compound & system & method & remark & binding energy (positive if bound) relative to interstitial F 5.0 Å into the amorphous InGaZnO4 (Fermi level at mid-gap of amorphous InGaZnO4) [eV] & binding energy (positive if bound) relative to interstitial F 5.0 Å into the amorphous InGaZnO4 (Fermi level at the CBM of amorphous InGaZnO4) [eV] \\
\hline
aluminum on the gallium site with added fluorine near the interface of a-HfO2 on a-InGaZnO4 & 2.9 Å into the amorphous InGaZnO4 from interface 1 & r²SCAN & one site in one model; its depth differs with its charge; not checked against measurements & 0.36 & 0.36 \\